Simulation summary

Q: What does PBE0-D3(BJ)/SMD//B3LYP-D4 give for Si(OSiH3)F2–OSiH3 + H2O (aqueous Si–O cleavage, SiO2 cluster model) (4 further explicit waters, in pure water, an alternative to the lowest path found, associative path) (remark: this method missed its lab check)?
A: The Gibbs free energy barrier at 25 °C (largest rise from the reactants or any preceding minimum) is 53.3 kJ/mol.

Q: What does r2SCAN+rVV10 give for an unsupported ultrathin film of rutile-phase GeO2 (P42/mnm) consisting of 10 cation planes parallel to (101) (bare) (remark: the same calculation in HSE06 missed its lab check; the k-mesh can miss a band edge)?
A: The E_vac − E_VBM(bulk) averaged over both surfaces is 7.75 eV.

Task: estimate the r2SCAN+rVV10 result for the etch step (*Ge)GeI3 → *GeI + GeI2(g) (GeI2 leaving; once the site has reacted with 2 HI) on H-terminated Ge(100)-(2×1) (one H per dimer atom) (1.28 nm² cell).
Answer: zero-point vibrational energy correction to the barrier -0.02 eV

Task: estimate the r2SCAN result for a Ga atom (neighbours O at 1.86, 1.89, 1.91, 1.91 and 2.28 Å; nearest metal Zn at 2.99 Å; 2.0 Å from the defect) at an O vacancy (charge +2; the missing O was bonded to 2 Ga and 1 Zn; nearest metals Zn at 1.8 Å, Ga at 2.0 Å, Ga at 2.4 Å, Ga at 3.0 Å and Zn at 3.2 Å) in amorphous Ga-Zn oxide (Ga:Zn = 1:1) (remark: such values missed their lab check; a learned potential made the glass).
Answer: gallium-71 quadrupolar coupling C_Q -20.8 MHz and asymmetry parameter η of the electric field gradient tensor 0.32

Q: What does LAK on r2SCAN geometries give for an O atom (bonded to 4 In; 2.32 Å from the defect) at an O vacancy (charge +2; the missing O was bonded to 3 In and 1 Zn; nearest metals In at 2.3 Å, Zn at 2.4 Å, In at 2.7 Å, In at 2.8 Å and In at 3.0 Å) in amorphous In-Zn mixed oxide with a molar In-to-Zn ratio of 2:1 (remark: such values missed their lab check; a learned potential made the glass; includes a lasting rearrangement of the glass)?
A: The electric quadrupole coupling constant C_Q of the O-17 nucleus is -2.02 MHz.

Task: estimate the rev-vdW-DF2 result for the band of the rock of CH3 bonded to C (mixed with the C-C stretch of CH3 bonded to C; wag of CH2 bonded to C and three Mo; the 3rd highest in wavenumber of 5 such; one mode per cell) at the reacting site after the step ZnEt2 → ZnEt* + Et* on bare Mo(110) (1.1 nm² cell) (remark: such values missed their lab check in r2SCAN+rVV10; the product may have lower forms).
Answer: harmonic frequency 1018 1/cm

Q: What does DD-r2SCAN give for Mg on Zn's site next to interstitial F in InGaZnO4 in P2/m (with its cations ordered, net spin 1 μB at charge 0 and 0 μB at charge -1) (remark: the same atoms are lower as another defect)?
A: The mass-weighted structural difference ΔQ = (Σ m_i ΔR_i²)^½ between charge states 0 and -1 is 5.24 amu^½ Å and the max. atomic displacement, 0/-1 is 0.54 Å.

Q: What does HSE06 give for O on C's site with added H near the interface of nitrided SiO2 on the polar faces of 4H-SiC (3.3 Å into the 4H-SiC from interface 1, the Si face, (0001), of 4H-SiC against nitrided SiO2) (remark: one site in one model)?
A: The net spin magnetic moment in charge state +1 is 0.00 Bohr magnetons.